When an O₂_i molecule in a-In-Ga-Zn-O at an In:Ga:Zn atomic ratio of 5:1:3 (at a site beside a void where it rests at charge 0 as a triplet O2 molecule, with O bonded to no metal, and O bonded to no metal) is calculated with HISS (remark: a learned potential made the glass; not checked against measurements, and a related check on crystals missed; one site in one model; includes a lasting rearrangement of the glass), the defect correlation energy U_eff is 0.68 eV.